First-principles data

formula, system, theory, remark, d_TS(H–N) of the bond formed in the reaction [Å], d_TS(Ta–O) of the bond formed in the reaction [Å], d_TS(O–H) of the bond cleaved in the reaction [Å], lower bound on the imaginary frequency along the reaction coordinate at the transition state [cm^-1]
"amorphous SiO2 with a methylated surface, used as a model of SiOCH, having 2.8 Si-CH3 and 1.4 OH per square nanometer", "reaction O-H* + Ta(NtBu)(NMe2)3 → O-Ta(NHtBu)(NMe2)3* (Ta(NtBu)(NMe2)3 = (tert-butylimido)tris(dimethylamido)tantalum), 1.45 nm² periodic slab model", r2SCAN+rVV10, one patch of a glass that a learned potential made; the slab may have a lower form, 1.21, 2.97, 1.29, 475